| Crystal | Symmetry | Case | Theory | Remark | Surface energy [J/m²] |
|---|---|---|---|---|---|
| SrMg2As2 | P-3m1 | (10-11) surface | r²SCAN+rVV10 | - | 0.67 |
| rhombohedral ScLiO2 | R-3m | (0001) surface | r²SCAN | may be polar | 2.85 |
| orthorhombic Sc5Ge4 | Pnma | (010) surface | r²SCAN | - | 1.22 |
| tetragonal IrThSi3 | I4mm | (101) surface | r²SCAN | - | 1.54 |
| monoclinic ScTm7Pb16Sb8O48 | C2 | (100) surface | r²SCAN | - | 0.83 |
| tetragonal Zn3Mg2SeS4 | I-4m2 | (100) surface | r²SCAN+rVV10 | - | 0.68 |
| monoclinic ScSb15Br48 | Cm | (110) surface | r²SCAN+rVV10 | - | 0.19 |
| rhombohedral Al2Ni7Mg2Pr | R-3m | (02-21) surface, non-spin-polarized | r²SCAN | - | 1.55 |
| triclinic CaGe2O5 | - | (110) surface | r²SCAN | - | 0.68 |
| orthorhombic NiZr3B3 | Cmcm | (130) surface, non-spin-polarized | r²SCAN | - | 2.17 |
| Cr3Si-type Nb3Si | - | (211) surface | PBEsol | - | 2.28 |
| orthorhombic Ag2Pd3Ba | Cmmm | (110) surface | r²SCAN | - | 1.08 |
| Cs12SrHg11Sb12Se36 | Cm | (31-1) surface | r²SCAN | perhaps lowered by a distortion | 0.20 |
| orthorhombic Pb3La7O2 | Cmmm | (010) surface | r²SCAN | - | 0.48 |
| Nb4Ga2C | Fd-3m | (100) surface | r²SCAN | - | 2.53 |
| CsCl-type RhMg | Pm-3m | (210) surface | r²SCAN | - | 1.86 |
| hexagonal Zn2Pd3Sr | P6/mmm | (21-31) surface | r²SCAN | - | 1.24 |
| As2TeSe2 | C2/m | (401) surface | r²SCAN+rVV10 | - | 0.22 |
| Ba3SrRu2O9 | C2/c | (11-2) surface | r²SCAN+rVV10 | perhaps lowered by a distortion | 1.15 |
| monoclinic FeSn16B7F56 | Cm | (10-1) surface | r²SCAN+rVV10 | - | 0.18 |
| AgAu5Al | P4/mmm | (111) surface | r²SCAN | - | 0.94 |
| monoclinic Ru4U2Dy3 | C2/m | (310) surface | r²SCAN | - | 1.19 |
| tetragonal Nd2BaS4 | I-42d | (321) surface | r²SCAN+rVV10 | - | 0.83 |
| orthorhombic Fe4Cr | Fmmm | (113) surface | r²SCAN | - | 2.72 |
| tetragonal HgMgSi2P4 | I-4 | (110) surface | r²SCAN+rVV10 | - | 0.95 |
| tetragonal Bi3Pb5 | I4/mcm | (211) surface | r²SCAN+rVV10 | - | 0.48 |
| Ta2Mo3Si | P63/mmc | (20-21) surface | r²SCAN+rVV10 | - | 3.14 |
| monoclinic Mg2BaS3 | C2/m | (11-1) surface | r²SCAN+rVV10 | - | 0.62 |
| SrPd3Cu2 | P6/mmm | (30-31) surface | r²SCAN+rVV10 | - | 1.60 |
| triclinic Ga8Cd15Ag8GeS32 | P1 | (11-1) surface | r²SCAN | - | 0.37 |
| double perovskite CaBa2TeO6 | - | (210) surface | r²SCAN | - | 1.27 |
| AgCd2GaO4 | I-42m | (213) surface | r²SCAN | - | 1.02 |